First-principles data

Compound; System; Functional; Remark; Result
reaction Ni(dmap)2* → Ni(CH3N(CH3)CH2C(CH3)O)(dmap)* + H* on Al/Ni-terminated NiAl(110) precovered with 4.9 Al(CH3) per nm²; 1.64 nm² cell, dmap: 1-dimethylamino-2-propoxide; r²SCAN+rVV10//rev-vdW-DF2; "the same calculation in rev-vdW-DF2 missed its lab check on clean surfaces' barriers; close to its periodic image, so may depend on the cell's size; the barrier may be too high, as the path starts above the reactants' lowest state"; E_a of the reverse step, with the products adsorbed apart as the reference 0.86 eV
H2O(ads) → OH(ads) + H(ads) on Si-terminated PtSi(011), axes b < a < c, at an Si precoverage of 15.8 nm⁻²; cell cross-section 1.58 nm^2; r²SCAN+rVV10//rev-vdW-DF2; "the same calculation in rev-vdW-DF2 missed its lab check on clean surfaces' barriers; the surface itself rearranges; the layer rearranges into a lower form than its reference; an adsorbed state may be short-lived; the search may have missed a lower arrangement of the layer"; E_a of the reverse step, with the products adsorbed apart as the reference 1.76 eV
reaction Si2H6* → 2 SiH3* on Si-terminated C54-TiSi2(111) precovered with 5.9 I per nm²; cell cross-section 1.36 nm^2; optB88-vdW//rev-vdW-DF2; "the same calculation in rev-vdW-DF2 missed its lab check on clean surfaces' barriers; the surface itself rearranges; the layer has a lower arrangement that the search missed; the saddle has no imaginary mode on a rigid slab; the layer rearranges into a higher form than its reference, and a lower one may exist"; E_a of the reverse step, with the products adsorbed apart as the reference 1.61 eV
reaction O2* → 2 O* on Ru(10-15) precovered with 0.6 cymene per nm²; 1.69 nm² cell, cymene: p-cymene; RPBE//rev-vdW-DF2; the search may have missed a lower arrangement of the layer; E_a of the reverse step, with the products adsorbed apart as the reference 3.72 eV
splitting of surface-bound SiH4 into adsorbed SiH3 and one hydrogen adatom on the silicon-terminated (10-12) face of TaSi2 precovered with 6.5 iodine atoms per square nanometer; cell cross-section 1.53 nm^2; optB88-vdW//rev-vdW-DF2; "the same calculation in rev-vdW-DF2 missed its lab check on clean surfaces' barriers; the surface itself rearranges; the layer rearranges into a higher form than its reference, and a lower one may exist; an adsorbed state may be short-lived; the barrier may be far too high, as the path may not begin at the reactant's lowest pose; the search may have missed a lower arrangement of the layer; getting through the layer probably has a higher barrier"; E_a of the reverse step, with the products adsorbed apart as the reference 0.34 eV
reaction Ir(MeCp)(cod)* → Ir(cyclo[CCH2CH2CHCHCH2CH2CH])(MeCp)* + H* on Ir(111) precovered with 3.7 N per nm²; 1.61 nm² cell, cod: 1,5-cyclooctadiene; r²SCAN+rVV10//rev-vdW-DF2; "the same calculation in rev-vdW-DF2 missed its lab check on clean surfaces' barriers; an adsorbate's ring lies on the surface, and has nearly left its metal"; E_a of the reverse step, with the products adsorbed apart as the reference 2.81 eV
the reaction SiH3CH3* → CH3* + SiH3* on Ni/Si-terminated NiSi(111) precovered with 1.7 CH2CHCH2 per nm²; 1.16 nm² cell; RPBE//rev-vdW-DF2; -; "E_a of the reverse step, with the products adsorbed apart as the reference 2.37 eV; E_TS − E(gas-phase reactant) 1.52 eV"
splitting of surface-bound SiH3Cl into adsorbed SiH2Cl and one hydrogen adatom on the silicon-terminated (110) face of Mo3Si precovered with 5.9 iodine atoms per square nanometer; cell cross-section 1.35 nm^2; RPBE//rev-vdW-DF2; "the layer rearranges into a higher form than its reference, and a lower one may exist; getting through the layer probably has a higher barrier"; "E_a of the reverse step, with the products adsorbed apart as the reference 0.03 eV; E_TS − E(gas-phase reactant) 1.52 eV"
CoCl2(ad) → CoCl(ad) + Cl(ad) on Al/Co-terminated CoAl(110) precovered with 14.3 × 10¹⁴ Al atoms/cm²; cell cross-section 0.91 nm^2; rev-vdW-DF2; "this method missed its lab check on clean surfaces' barriers; the surface itself rearranges; an adsorbed state may be short-lived"; E_a of the reverse step, with the products adsorbed apart as the reference 0.31 eV
reaction HI* → H* + I* on Rh(111) precovered with 1.9 (MeCp) per nm²; cell cross-section 1.57 nm^2; RPBE//rev-vdW-DF2; the saddle is mainly another motion than the bond's breaking; E_a of the reverse step, with the products adsorbed apart as the reference 1.99 eV
splitting of surface-bound SiH2Cl2 into adsorbed SiH2Cl and one chlorine adatom on the silicon-terminated (111) face of NiSi2 precovered with 15.6 nickel atoms per square nanometer; cell cross-section 1.15 nm^2; optB88-vdW//rev-vdW-DF2; the same calculation in rev-vdW-DF2 missed its lab check on clean surfaces' barriers; "E_a of the reverse step, with the products adsorbed apart as the reference 0.33 eV; E_TS − E(gas-phase reactant) -1.35 eV"
surface reaction CH3OH(ads) + Cl(ads) → CH3O(ads) + HCl(ads) on Mo(110) bearing 8.9 preadsorbed Cl per nm²; cell cross-section 1.12 nm^2; RPBE//rev-vdW-DF2; "the layer rearranges into a higher form than its reference, and a lower one may exist; the saddle has no imaginary mode on a rigid slab"; E_a of the reverse step, with the products adsorbed apart as the reference 1.13 eV
SiH4* → SiH3* + H* on Ru/Si-terminated RuSi(110) (CsCl-type) with 8.2 Cl per nm² already adsorbed; cell cross-section 0.97 nm^2; r²SCAN+rVV10//rev-vdW-DF2; "the same calculation in rev-vdW-DF2 missed its lab check on clean surfaces' barriers; the surface itself rearranges; the layer rearranges into a lower form than its reference; the layer has a lower arrangement that the search missed; the layer rearranges into a higher form than its reference, and a lower one may exist; the search may have missed a lower arrangement of the layer"; E_a of the reverse step, with the products adsorbed apart as the reference 0.52 eV
dissociation of AlH(CH3)2* into Al(CH3)2* and H* on the Al-terminated θ-CuAl2(001) surface precovered with 6.8 I atoms/nm²; cell cross-section 1.46 nm^2; rev-vdW-DF2; "this method missed its lab check on clean surfaces' barriers; the surface itself rearranges; the layer rearranges into a higher form than its reference, and a lower one may exist"; E_a of the reverse step, with the products adsorbed apart as the reference 1.04 eV
reaction SiH2I2* → SiHI2* + H* on Ni-terminated δ-Ni2Si(100) (axes b < a < c) precovered with 2.9 PF3 per nm²; cell cross-section 1.05 nm^2; RPBE//rev-vdW-DF2; "the layer rearranges into a higher form than its reference, and a lower one may exist; the top lies below the separated reactants or products"; "E_a of the reverse step, with the products adsorbed apart as the reference 0.10 eV; E_TS − E(gas-phase reactant) -0.70 eV; ΔE_a,app (covered − clean), with gas-phase reference states 0.72 eV"
the reaction SiH3CH3* → CH3* + SiH3* on Si-terminated NbSi2(10-12) precovered with 7.8 CH3 per nm²; 1.53 nm² cell; rev-vdW-DF2; "this method missed its lab check on clean surfaces' barriers; the surface itself rearranges; the layer rearranges into a higher form than its reference, and a lower one may exist; the barrier may be far too high, as the path may not begin at the reactant's lowest pose; may include a further rebuilding of the surface; only an estimate, as no saddle converged"; E_a of the reverse step, with the products adsorbed apart as the reference 1.04 eV
reaction SiH3CH3* → SiH2CH3* + H* on Si-terminated IrSi(011) (axes b < a < c) precovered with 8.9 CH3 per nm²; cell cross-section 1.57 nm^2; rev-vdW-DF2; "this method missed its lab check on clean surfaces' barriers; the layer has a lower arrangement that the search missed; counts from the reactant's rearranged layer; the top may be too high, as its layer is in a higher form than the reactant's"; "E_a of the reverse step, with the products adsorbed apart as the reference 2.97 eV; E_TS − E(gas-phase reactant) 1.81 eV"
CoCl2(ad) → CoCl(ad) + Cl(ad) on Co/Si-terminated CoSi(100) precovered with 15.4 × 10¹⁴ H atoms/cm²; cell cross-section 1.17 nm^2; rev-vdW-DF2; "this method missed its lab check on clean surfaces' barriers; the program warned about an electronic state; the barrier may be too high, as the path starts above the reactants' lowest state"; E_a of the reverse step, with the products adsorbed apart as the reference 0.74 eV
reaction Rh(Cp)* → Rh(cyclo[CCHCHCHCH])* + H* on Al/Rh-terminated RhAl(110) precovered with 2.0 Al(CH3) per nm²; cell cross-section 1.01 nm^2; RPBE//rev-vdW-DF2; an adsorbed state may be short-lived; E_a of the reverse step, with the products adsorbed apart as the reference 0.57 eV
splitting of surface-bound SiH2I2 into adsorbed SiH2I and one iodine adatom on the silicon-terminated (111) face of CoSi2 precovered with 9.0 chlorine atoms per square nanometer; cell cross-section 1.12 nm^2; r²SCAN+rVV10//rev-vdW-DF2; "the same calculation in rev-vdW-DF2 missed its lab check on clean surfaces' barriers; the surface itself rearranges; the layer rearranges into a higher form than its reference, and a lower one may exist; may include a further rebuilding of the surface; only an estimate, as no saddle converged"; E_a of the reverse step, with the products adsorbed apart as the reference 0.96 eV
reaction CH2C(C)CH2* → CH2C(C)CH* + H* on Al-terminated RuAl(100) precovered with 1.9 tmm per nm²; 1.07 nm² cell, tmm: trimethylenemethane; r²SCAN+rVV10//rev-vdW-DF2; the same calculation in rev-vdW-DF2 missed its lab check on clean surfaces' barriers; E_a of the reverse step, with the products adsorbed apart as the reference 0.38 eV
dissociation of adsorbed Si3H8 into adsorbed SiH3SiHSiH3 and H on W-covered, Si-terminated tetragonal WSi2(112) (18.5 W nm⁻²); cell cross-section 1.24 nm^2; optB88-vdW//rev-vdW-DF2; "the same calculation in rev-vdW-DF2 missed its lab check on clean surfaces' barriers; an adsorbate has partly split; an adsorbed state may be short-lived; the layer is metastable; only an estimate, as no saddle converged; a reactant or product has no intact minimum; the top lies below the separated reactants or products"; E_a of the reverse step, with the products adsorbed apart as the reference -0.19 eV
splitting of surface-bound TaI2 into adsorbed TaI and one iodine adatom on the aluminum-terminated (110) face of Al3Ta precovered with 9.3 carbon atoms per square nanometer; cell cross-section 1.4 nm^2; optB88-vdW//rev-vdW-DF2; "the same calculation in rev-vdW-DF2 missed its lab check on clean surfaces' barriers; the surface itself rearranges; the layer rearranges into a lower form than its reference; the layer has a lower arrangement that the search missed; counts from the reactant's rearranged layer; the top may be too high, as its layer is in a higher form than the reactant's; the search may have missed a lower arrangement of the layer; may include a further rebuilding of the surface"; E_a of the reverse step, with the products adsorbed apart as the reference 1.13 eV